Crystal & Space group & System & Functional & Remark & IP [eV] \\
\hline
(100)-oriented Na2S2O7 surface & P-1 & O-terminated, with NaO beneath, from the bulk band edges & DFT (r2SCAN) & - & 7.52 \\
AlZrSbO6 & P42nm & (100) surface, ending in 3 O over AlZrSb, from the bulk band edges & hybrid DFT (HSE06) & - & 8.98 \\
(110)-oriented CuFe2InSe4 surface & I-42m & Se-terminated, with 2 Fe beneath, from the bulk band edges & DFT (r2SCAN) & - & 5.05 \\
TiNb2O7 & Cm & (010) surface, ending in TiNb2O7 over TiNb2O7, from the bulk band edges & hybrid DFT (HSE06) & - & 7.58 \\
(11-1)-oriented SrNiRuO6 surface & C2 & terminated by 1.5 O (out of 2 O), with Ru beneath, from the bulk band edges & r2SCAN+U & - & 5.66 \\
(001)-oriented Zn2GeSiN4 surface & P21 & N-terminated, with ZnGe beneath, from the bulk band edges & DFT (r2SCAN) & - & 6.48 \\
(001)-oriented ordered MgTe0.5S0.5 surface & I-42d & terminated by a half layer of Mg, with TeS beneath, from the bulk band edges & r2SCAN+rVV10 & - & 6.48 \\
(100)-oriented BaNdInO4 surface & P21/c & O-terminated, with Ba beneath, from the bulk band edges & hybrid DFT (HSE06) & 4f levels left out & 6.84 \\
Sr2CaO3 & P-3m1 & (21-32) surface, ending in Sr2CaO3 over Sr2CaO3, from the bulk band edges & hybrid DFT (HSE06) & - & 4.67 \\
(01-12)-oriented huntite-type YSc3(BO3)4 surface & - & terminated by a half layer of O, with YBO (out of YScB2O2), a half layer of O and O beneath, from the bulk band edges & hybrid DFT (HSE06) & - & 7.88 \\
(112)-oriented Ti2Pt2AlSb surface & I-42d & terminated by 2 Ti, with Pt beneath, from the bulk band edges & DFT (r2SCAN) & - & 3.84 \\
(100)-oriented t-HfO2 surface & - & HfO2-terminated, with HfO2 beneath, from the bulk band edges & hybrid DFT (HSE06) & - & 6.64 \\
(010)-oriented Sr4PtZr3O12 surface & P-1 & O-terminated, with O and Sr2PtZrO2 beneath, from the bulk band edges & hybrid DFT (HSE06) & - & 6.31 \\
GaSbS3 & Pnma & (111) surface, ending in S over Sb, S and S, from the bulk band edges & hybrid DFT (HSE06) & - & 6.74 \\
(001)-oriented Cu2Ga2Se3S surface & C2 & Se-terminated, with Ga beneath, from the bulk band edges & hybrid DFT (HSE06) & - & 5.71 \\
(001)-oriented HfVO4 surface & C2/m & O-terminated, with O and HfV beneath, from the bulk band edges & r2SCAN+U & - & 5.90 \\
(101)-oriented LiUN2 surface & I41/amd & Li-terminated, with N beneath, from the bulk band edges & DFT (r2SCAN) & - & 2.76 \\
(100)-oriented columbite-type CaNb2O6 surface & - & O-terminated, with Nb beneath, from the bulk band edges & DFT (r2SCAN) & - & 8.22 \\
Ni2Ge3O8 & C2/m & (110) surface, ending in O over O and Ni, from the bulk band edges & r2SCAN+U & - & 7.52 \\
(010)-oriented ordered Sc0.25Ga0.75N surface & Cm & ScGa3N4-terminated, with ScGa3N4 beneath, from the bulk band edges & hybrid DFT (HSE06) & - & 5.72 \\
(101)-oriented Cs2TeO4 surface & Pnma & terminated by 2 O, with Cs beneath, from the bulk band edges & DFT (r2SCAN) & - & 6.37 \\
(100)-oriented ZnSn2O5 surface & Cmcm & ZnSn2O5-terminated, with ZnSn2O5 beneath, from the bulk band edges & hybrid DFT (HSE06) & - & 7.07 \\
(100)-oriented MnSnGeO6 surface & P42nm & terminated by 2 O, with O beneath, from the bulk band edges & r2SCAN+U & - & 7.92 \\
(10-10)-oriented Sr3Se2S surface & P-3m1 & terminated by Sr (out of SrSe), with Se (out of SrSe) and SrS beneath, from the bulk band edges & r2SCAN+rVV10 & - & 2.91 \\